Simulation summary

According to r²SCAN, Sr4ZnBeIr2O12 (P-1) has an E_form of -2.1 eV atom⁻¹.

According to r2SCAN+rVV10, InI2Br (P1) has an atomic volume of 37 Å³/atom.

At the r²SCAN level, AcNi2Sn2 (I4/mmm) shows a magnetization M of 0.0 Bohr magnetons per atom.

According to GGA-PBE, Li10Mn2O7 (P-1) has a max. atomic moment of 3.44 Bohr magnetons, a volume magnetization μ_0M of 0.00 T and an energy advantage of parallel spin alignment over the best alternative arrangement of -308 meV per magnetic atom.

At the GGA-PBE level, Zr2Ni2InSb (I-42d) shows a magnetization M of 0.0 Bohr magnetons per atom.

At the r2SCAN+rVV10 level, dilithium iron disulfide (Li2FeS2) (P3m1) (remark: the magnetic order is undecided) shows a max. atomic moment of 3.19 Bohr magnetons and a volume magnetization μ_0M of 0.00 T.

According to GGA-PBE, Ti5Sb2S3 (R-3m) has a compression modulus of 115 GPa.

At the r²SCAN level, UIrCP (P4/nmm) shows a mass per unit volume of 12.79 g/cm^3, an energy above the lowest-energy combination of other phases of 294 meV/atom, a cohesive energy of 6.44 eV atom⁻¹ and a density of states at the Fermi energy of 0.89 per eV per atom.

At the HSE06 level, HgPt2I6 (P-1) shows a calculated lowest direct bandgap of 1.63 eV.

According to HSE06, CaBe2As2 (P-3m1) has a calculated band gap of 1.3 eV.

According to r²SCAN, Na2MnReO6 (P-1) has an E_form of -1.9 eV atom⁻¹.

At the HSEsol level, CsK2Zn3As3 (Cm) shows an E_form of -0.5 eV atom⁻¹.

At the HSE06 level, (PH3I2)(PI2Cl) (P1) shows a calculated band gap of 2.6 eV.

According to r2SCANh, LiCuS (Cmme) has an E_form of -0.9 eV atom⁻¹.

According to r2SCAN+rVV10, CsTaS3 (P212121) has a shear modulus of 12 GPa and a Young's modulus (Y) of 30 GPa.

According to r²SCAN, scandium sesquiselenide (Sc2Se3) (Fddd) has a magnetization M of 0.0 Bohr magnetons per atom.

At the r2SCAN+rVV10 level, LiBeN (P6_3mc) shows an E_form of -1.0 eV atom⁻¹.

At the HSE06 level, cadmium(II) bromide (CdBr2) (P6_3mc) shows a calculated band gap of 4.1 eV. Experimentally, CdBr2 (R-3m) has a band gap of 4.5 eV.

According to r²SCAN, Ti3O (I4/mmm) has a magnetization M of 0.0 Bohr magnetons per atom.

At the GGA-PBE level, Zr2FeNiGa2 (Pmn2_1) shows an E_form of -0.5 eV atom⁻¹.

According to r²SCAN, Fe3GeN (P-4m2) has a mass per unit volume of 7.35 g/cm^3, an energy above the lowest-energy combination of other phases of 112 meV/atom, a cohesive energy of 4.52 eV atom⁻¹ and a density of states at the Fermi energy of 0.46 per eV per atom.

At the GGA-PBE level, Mo6OsAs (Pm-3) shows an E_form of 0.0 eV atom⁻¹.

According to r2SCAN+rVV10, HoScO2Br2 (Amm2) has a mass per unit volume of 5.61 g/cm^3.

At the r²SCAN level, Th2Ni3P4 (P-4m2) shows an atomic volume of 16 Å³/atom.

According to r2SCAN+rVV10, Cs2Hg3S4 (C2/c) (without spin polarization) has a shear modulus of 9 GPa and a Young's modulus (Y) of 23 GPa.

According to r²SCAN, NaBiCu2O4 (Imm2) has a magnetization M of 0.0 Bohr magnetons per atom.

According to a learned potential, which relaxed it where DFT didn't, SmCd2Ga2 (I4/mmm) has a V (MLIP-relaxed) of 21.15 Å³/atom, a MLIP formation energy of the MLIP-relaxed structure of -0.443 eV atom⁻¹ and a MLIP E_hull (MLIP-relaxed structure) of 14 meV/atom.

According to r2SCAN+rVV10, Cs2CdICl3 (P21/m) has a magnetization M of 0.0 Bohr magnetons per atom.

According to r2SCAN+U, CuMn2F6 (P-1) has a mass per unit volume of 4.26 g/cm^3 and an energy above the lowest-energy combination of other phases of 28 meV/atom.

According to DD-r2SCANH with spin-orbit coupling, SrO (P63/mmc) has a calculated band gap of 6.0 eV. Experiment gives SrO (Fm-3m) a band gap of 5.8 eV.

At the HSE06 level, rhombohedral aluminium carbide shows a calculated lowest direct bandgap of 2.89 eV and a mass per unit volume of 2.99 g/cm^3. Experimentally, it has a density of 2.95 g/cm³ (D71).

According to r2SCAN+rVV10, Sm3Mg2N5S2 (P4/nmm) has a compression modulus of 49 GPa.